## a-In-Zn-O (cation ratio In:Zn = 5:1), O atom (bonded to 3 In and 1 Zn; 2.85 Å from the defect) at an O vacancy holding one H (charge +1; as H on metal; the missing O was bonded to 2 In and 1 Zn; nearest metals Zn at 1.9 Å, In at 2.2 Å, In at 2.5 Å, Zn at 3.2 Å and In at 3.2 Å)
DFT (r2SCAN) results
remark: such values missed their lab check; a learned potential made the glass
quadrupole coupling C_Q of ¹⁷O: 1.47 MHz
field-gradient asymmetry η: 0.55

## a-Ga-Zn-O (cation ratio Ga:Zn = 5:1), O atom (bonded to 3 Ga; 3.38 Å from the defect) at an O vacancy (charge +2; the missing O was bonded to 2 Ga and 1 Zn; nearest metals Zn at 2.1 Å, Ga at 2.4 Å, Ga at 2.6 Å, Ga at 2.9 Å and Ga at 3.2 Å)
DFT (r2SCAN) results
remark: such values missed their lab check; a learned potential made the glass
quadrupole coupling C_Q of ¹⁷O: 5.16 MHz
field-gradient asymmetry η: 0.08

## InGaZnO₄ in the amorphous state, O atom (bonded to 2 Ga and 1 Zn; 2.40 Å from the defect) at an O vacancy holding one H (charge -1; as H on metal; the missing O was bonded to 1 In, 1 Ga and 1 Zn; nearest metals Ga at 1.7 Å, Zn at 1.7 Å, In at 2.4 Å, Ga at 2.6 Å and In at 2.9 Å)
LAK on r2SCAN geometries results
remark: such values missed their lab check; a learned potential made the glass; it may ionize in a larger cell; metals trap two of the electrons, and in HSE06 such forms are almost never as stable as charge +1
quadrupole coupling C_Q of ¹⁷O: 4.85 MHz

## a-In-Ga-O (cation ratio In:Ga = 1:5), O atom (bonded to 3 Ga; 3.46 Å from the defect) at an O vacancy with one H 2.2 Å away (charge -1; as H on metal; the missing O was bonded to 3 Ga; the metals nearest to the vacant site are Ga at 1.5 Å, Ga at 1.6 Å, Ga at 2.2 Å, In at 3.2 Å and Ga at 3.4 Å)
DFT (r2SCAN) results
remark: such values missed their lab check; a learned potential made the glass; metals trap two of the electrons, and in HSE06 such forms are almost never as stable as charge +1
quadrupole coupling C_Q of ¹⁷O: 5.18 MHz
field-gradient asymmetry η: 0.08

## amorphous oxide with a metal composition of In:Ga:Zn = 1:4:1, O atom (bonded to 3 In; 3.54 Å from the defect) at interstitial H (charge -1; as a hydroxyl; nearest metals Ga at 2.5 Å, Zn at 2.7 Å, In at 2.7 Å, Ga at 3.0 Å and In at 3.0 Å)
HSE06 on r2SCAN geometries results
remark: such values missed their lab check; a learned potential made the glass; it may ionize in a larger cell; metals trap two of the electrons, and in HSE06 such forms are almost never as stable as charge +1; includes a lasting rearrangement of the glass; the sign means little, as η is near 1
quadrupole coupling C_Q of ¹⁷O: 3.51 MHz

## a-In-Zn-O (cation ratio In:Zn = 1:5), O atom (bonded to 4 Zn; 3.46 Å from the defect) at an O vacancy holding one H (charge -1; as H on metal; the missing O was bonded to 2 In and 1 Zn; nearest metals In at 1.7 Å, Zn at 1.8 Å, In at 2.6 Å, Zn at 2.8 Å and In at 3.0 Å)
HSE06 on r2SCAN geometries results
remark: such values missed their lab check; a learned potential made the glass; it may ionize in a larger cell; metals trap two of the electrons, and in HSE06 such forms are almost never as stable as charge +1
quadrupole coupling C_Q of ¹⁷O: -2.82 MHz

## a-In-Zn-O (cation ratio In:Zn = 1:2), O atom (bonded to 2 In and 2 Zn; 2.90 Å from the defect) at an O vacancy with two H 4.1 and 4.2 Å away (charge 0; as two H on metals; the missing O was bonded to 4 In; the metals nearest to the vacant site are In at 2.3 Å, In at 2.6 Å, In at 2.6 Å, In at 2.8 Å and Zn at 3.0 Å)
DFT (r2SCAN) results
remark: such values missed their lab check; a learned potential made the glass
quadrupole coupling C_Q of ¹⁷O: -1.93 MHz
field-gradient asymmetry η: 0.76

## amorphous oxide with a metal composition of In:Ga:Zn = 1:3:6, O atom (bonded to 1 In, 1 Ga and 2 Zn; 3.37 Å from the defect) at an O vacancy (charge +2; the missing O was bonded to 2 Ga and 1 Zn; nearest metals Ga at 2.0 Å, Zn at 2.5 Å, Zn at 3.1 Å, Ga at 3.2 Å and Zn at 3.4 Å)
HSE06 on r2SCAN geometries results
remark: such values missed their lab check; a learned potential made the glass; includes a lasting rearrangement of the glass
quadrupole coupling C_Q of ¹⁷O: -3.72 MHz

## a-In-Ga-O (cation ratio In:Ga = 2:1), O atom (bonded to 1 In and 3 Ga; 2.90 Å from the defect) at an O vacancy holding one H (charge +1; as H on metal; the missing O was bonded to 2 In and 2 Ga; nearest metals Ga at 1.8 Å, In at 2.2 Å, Ga at 2.3 Å, In at 2.4 Å and Ga at 3.4 Å)
DFT (r2SCAN) results
remark: such values missed their lab check; a learned potential made the glass; the structure isn't a minimum in HSE06
quadrupole coupling C_Q of ¹⁷O: 5.06 MHz
field-gradient asymmetry η: 0.17

## amorphous In-Ga oxide (In:Ga = 1:2), O atom (neighbours Ga at 1.90 Å (which has 5 O), In at 2.12 Å (5 O), In at 2.14 Å (5 O); 2.47 Å from the defect) at interstitial H (charge -1; as H on metal; nearest metals Ga at 1.6 Å, In at 2.1 Å, Ga at 2.8 Å, Ga at 2.8 Å and Ga at 2.8 Å)
LAK on r2SCAN geometries results
remark: such values missed their lab check; a learned potential made the glass; usually not the lowest form at this charge
quadrupole coupling C_Q of ¹⁷O: 2.92 MHz
field-gradient asymmetry η: 0.26

## a-In-Ga-O (cation ratio In:Ga = 3:1), O atom (bonded to 3 In; 3.85 Å from the defect) at interstitial H (charge -1; as H on metal; nearest metals In at 1.8 Å, In at 2.1 Å, In at 2.3 Å, In at 2.8 Å and In at 3.5 Å)
HSE06 on r2SCAN geometries results
remark: such values missed their lab check; a learned potential made the glass; usually not the lowest form at this charge
quadrupole coupling C_Q of ¹⁷O: 5.35 MHz

## amorphous Ga-Zn oxide (Ga:Zn = 2:1), O atom (bonded to 2 Ga and 1 Zn; 3.99 Å from the defect) at interstitial H (charge -1; as H on metal; nearest metals Ga at 1.6 Å, Zn at 1.9 Å, Ga at 3.0 Å, Ga at 3.3 Å and Ga at 3.6 Å)
HSE06 on r2SCAN geometries results
remark: such values missed their lab check; a learned potential made the glass; usually not the lowest form at this charge; includes a lasting rearrangement of the glass
quadrupole coupling C_Q of ¹⁷O: 5.68 MHz

## amorphous oxide with a metal composition of In:Ga:Zn = 3:2:1, O atom (bonded to 3 In and 1 Ga at 1.86 to 2.54 Å), defect-free quenched configuration #8
r2SCAN with semicore states results
remark: such values missed their lab check; a learned potential made the glass
quadrupole coupling C_Q of ¹⁷O: -2.97 MHz

## a-In-Zn-O (cation ratio In:Zn = 2:1), O atom (bonded to 3 In and 1 Zn; 2.94 Å from the defect) at an O vacancy holding one H (charge +1; as H on metal; the missing O was bonded to 3 In and 1 Zn; nearest metals In at 2.1 Å, In at 2.2 Å, In at 2.5 Å, Zn at 2.7 Å and In at 3.6 Å)
LAK on r2SCAN geometries results
remark: such values missed their lab check; a learned potential made the glass; includes a lasting rearrangement of the glass
quadrupole coupling C_Q of ¹⁷O: 1.44 MHz

## a-Ga-Zn-O (cation ratio Ga:Zn = 1:1), O atom (bonded to 2 Ga and 1 Zn; to 2 Ga and 2 Zn without the defect; 2.78 Å from the defect) at an O vacancy (charge 0; the missing O was bonded to 1 Ga and 2 Zn; nearest metals Zn at 1.4 Å, Ga at 1.7 Å, Zn at 1.9 Å, Ga at 3.1 Å and Ga at 3.4 Å)
LAK on r2SCAN geometries results
remark: such values missed their lab check; a learned potential made the glass
quadrupole coupling C_Q of ¹⁷O: 3.75 MHz

## amorphous oxide with a metal composition of In:Ga:Zn = 4:1:1, O atom (bonded to 2 In and 2 Ga; 2.61 Å from the defect) at an O vacancy (charge 0; the missing O was bonded to 3 In; nearest metals In at 1.7 Å, In at 2.1 Å, In at 2.5 Å, In at 3.1 Å and In at 3.1 Å)
DFT (r2SCAN) results
remark: such values missed their lab check; a learned potential made the glass; it may ionize in a larger cell
quadrupole coupling C_Q of ¹⁷O: -3.58 MHz
field-gradient asymmetry η: 0.52

## amorphous In-Zn oxide (In:Zn = 1:3), O atom (bonded to 4 Zn; 3.71 Å from the defect) at interstitial H (charge -1; as H on metal; nearest metals Zn at 1.5 Å, Zn at 1.8 Å, Zn at 2.1 Å, Zn at 2.7 Å and Zn at 3.1 Å)
LAK on r2SCAN geometries results
remark: such values missed their lab check; a learned potential made the glass; usually not the lowest form at this charge
quadrupole coupling C_Q of ¹⁷O: 1.65 MHz

## amorphous oxide with a metal composition of In:Ga:Zn = 2:3:1, O atom (bonded to 1 In and 2 Ga; 2.77 Å from the defect) at an O vacancy with one H 2.9 Å away (charge -1; as H on metal; the missing O was bonded to 1 In and 2 Ga; the metals nearest to the vacant site are Ga at 1.4 Å, Ga at 1.6 Å, In at 2.2 Å, Ga at 2.8 Å and Ga at 3.5 Å)
HSE06 on r2SCAN geometries results
remark: such values missed their lab check; a learned potential made the glass; metals trap two of the electrons, and in HSE06 such forms are almost never as stable as charge +1
quadrupole coupling C_Q of ¹⁷O: 5.12 MHz

## amorphous oxide with a metal composition of In:Ga:Zn = 1:2:1, O atom (bonded to 2 Ga and 1 Zn at 1.84 to 2.33 Å), defect-free quenched configuration #7
LAK on r2SCAN geometries results
remark: such values missed their lab check; a learned potential made the glass
quadrupole coupling C_Q of ¹⁷O: 4.84 MHz

## amorphous oxide with a metal composition of In:Ga:Zn = 10:1:1, O atom (bonded to 4 In; 3.34 Å from the defect) at an O vacancy holding one H (charge -1; as H on metal; the missing O was bonded to 3 In and 1 Zn; nearest metals In at 2.1 Å, In at 2.1 Å, Zn at 2.2 Å, In at 2.6 Å and Zn at 3.7 Å)
LAK on r2SCAN geometries results
remark: such values missed their lab check; a learned potential made the glass; it may ionize in a larger cell; metals trap two of the electrons, and in HSE06 such forms are almost never as stable as charge +1; the sign means little, as η is near 1
quadrupole coupling C_Q of ¹⁷O: 2.40 MHz